Computed values

## Y₃C₂I (space group P3̄m1), P_{C}, substituted fraction x = 1/8
LAK results
remark: doubtful: it includes the strain energy of another functional's geometry
substitution energy: -2.0 eV

## InScN₂ (space group P4/mmm), O_{N} (next to 2 In and 4 Sc), substituted fraction x = 1/16
GGA-PBEsol results
substitution energy: -2.5 eV

## YScAl4N6 (space group Cm), C substituting for N (site 2 of 4), 1 in 18
MACE-MPA-0 (machine-learned potential) results
substitution energy: 3.4 eV

## PbSnTe₂ (space group R3̄m), Se_{Te}, substituted fraction x = 1/14
GGA-PBEsol results
substitution energy: -0.2 eV

## InZn₂Sc₃O₈ (space group Cm), Zr_{Sc} (site 3 of 3), substituted fraction x = 1/6
r²SCAN results
substitution energy: 1.7 eV

## HfZrS3Se (space group P3m1), Sb substituting for Se (next to 3 Hf), 1 in 6
MACE-MPA-0+D3(BJ) (machine-learned potential) results
substitution energy: 2.3 eV

## HgLiNa (space group P6̄m2), Ag_{Li}, substituted fraction x = 1/12
PET-OMAD-S (machine-learned potential) results
substitution energy: 0.1 eV

## AlAs, Be_{Al}, substituted fraction x = 1/27
AM05 results
remark: doubtful: it includes the strain energy of another functional's geometry
substitution energy: 1.4 eV

## GeSi₅N₈ (space group Pm), O_{N} (site 1 of 8), substituted fraction x = 1/24
GGA-PBE results
remark: doubtful: it includes the strain energy of another functional's geometry
substitution energy: 0.9 eV

## Pb₂Pd (space group I4/mcm), Ag_{Pd}, substituted fraction x = 1/8
r²SCAN results
remark: doubtful: it includes the strain energy of another functional's geometry
substitution energy: 0.7 eV

## ZrSe₂ (space group P3̄m1), Cl_{Se}, biaxial ε_∥ = +0.75% on (0001), doping level 1/18
PBE+D3(BJ) results
remark: doubtful
substitution energy: -0.9 eV

## Ge2Si3 (space group C2/m), Ga substituting for Ge (next to 1 Ge and 3 Si), 1 in 12
rev-vdW-DF2 results
remark: doubtful: it includes the strain energy of another functional's geometry
substitution energy: 0.3 eV

## Zn3In2S6 (space group P3m1), Al substituting for Zn (site 3 of 3), 1 in 9
PET-OMat-S+D3(BJ) (machine-learned potential) results
substitution energy: 0.3 eV

## ScSi2TaO8 (space group I-4m2), In substituting for Si (site 1 of 2), 1 in 6
r²SCAN results
substitution energy: 8.5 eV

## PtSTe (space group P3̄m1), Cl_{Te}, substituted fraction x = 1/8
r²SCAN+D3(BJ)-ATM results
substitution energy: -0.4 eV

## TiZrS₂Se₂ (space group P3m1), As_{S} (next to 3 Ti), substituted fraction x = 1/8
PBE+D3(BJ) results
remark: doubtful
substitution energy: 2.0 eV

## Pb₃SrS₂Se₂ (space group R3̄m), Ba_{Sr}, substituted fraction x = 1/4
PET-OMAD-S (machine-learned potential) results
substitution energy: 0.2 eV

## Rh₂Ru₅ (space group C2/m), Au_{Rh}, substituted fraction x = 1/10
PET-MAD-S 1.6 (machine-learned potential) results
substitution energy: 0.8 eV

## GaTe (space group P3̄m1), Cd_{Ga}, substituted fraction x = 1/18
PBE+D3(BJ) results
remark: doubtful: it includes the strain energy of another functional's geometry
substitution energy: 0.0 eV

## MgO (space group Fm-3m), Fe substituting for Mg, 1 in 27
r²SCAN results
remark: doubtful: it includes the strain energy of another functional's geometry
substitution energy: 4.1 eV

## MoZr₄C₅ (space group R3̄m), W_{Zr} (site 1 of 2), substituted fraction x = 1/12
MACE-MPA-0 (machine-learned potential) results
substitution energy: 1.9 eV

## Hg₂Cd₂SeTe₃ (space group P3m1), I_{Se}, substituted fraction x = 1/4
GGA-PBEsol results
substitution energy: -0.1 eV

## Zn₆S₅Se (space group P3m1), Cl_{S} (site 3 of 5), substituted fraction x = 1/20
GGA-PBE results
substitution energy: 1.5 eV

## MoW₂Si₆ (space group C222), Ta_{Mo}, substituted fraction x = 1/4
GGA-PBE results
remark: doubtful: it includes the strain energy of another functional's geometry
substitution energy: 0.0 eV

## InN (space group F-43m), Mg substituting for In, 1 in 16
SevenNet-0 (machine-learned potential) results
substitution energy: -0.6 eV

## In2AlGaS6 (space group R3), Cd substituting for In (site 1 of 2), 1 in 6
GGA-PBEsol results
substitution energy: 1.3 eV

## Sn₃SiGe₄ (space group P4̄3m), Al_{Si}, substituted fraction x = 1/4
PET-OMat-S (machine-learned potential) results
substitution energy: -0.3 eV

## Ba2CuHgS4 (space group P4/mmm), Se substituting for S (5-fold site), 1 in 16
r²SCAN results
substitution energy: 0.0 eV

## ReMoO6 (space group P4mm), Ta substituting for Mo, 1 in 4
GGA-PBEsol results
remark: doubtful
substitution energy: -2.0 eV

## PtPdTe₂ (space group R3m), S_{Te} (next to 3 Pd), substituted fraction x = 1/14
SevenNet-0 (machine-learned potential) results
remark: doubtful: it includes the strain energy of another functional's geometry
substitution energy: 0.2 eV

## Hf3ZrO8 (space group P1), P substituting for O (site 8 of 8), 1 in 16
MACE-MPA-0 (machine-learned potential) results
substitution energy: 8.3 eV

## SnSiO₄ (space group Cmmm), N_{O} (4-fold site), substituted fraction x = 1/16
SevenNet-l3i5+D3(BJ) (machine-learned potential) results
substitution energy: 4.6 eV